Simulation summary

At the DFT-HSE06 level, the (110) surface plane of Y3PdCu2 (P4/mmm) (t_film = 9.7 Å) shows a workfunction of 3.2 eV. At the DFT-PBEsol level, Mg2Cd2HgS5 (Cm) shows a lowest zone-center optical phonon frequency (negative if imaginary) of 30.55 cm^-1.